{"compound": "Zr2Ni2InSb", "space_group": "I-42d", "method": "DFT-r2SCAN", "energy separation between the two highest valence bands [eV]": 0.00}
{"compound": "Ca3Cu2Zn3", "space_group": "Cmcm", "method": "DFT-r2SCAN", "average QTAIM atomic volume of Ca [Å^3]": 15.2, "average QTAIM atomic volume of Cu [Å^3]": 22.7, "average QTAIM atomic volume of Zn [Å^3]": 25.7}
{"compound": "BaAsSe3", "space_group": "P2_1/c", "method": "r2SCAN+rVV10", "volume [Å³ per atom]": 30.1}
{"compound": "Pt8Zn2Sb", "space_group": "C2/m", "method": "DFT-r2SCAN", "volume [Å³ per atom]": 15.5}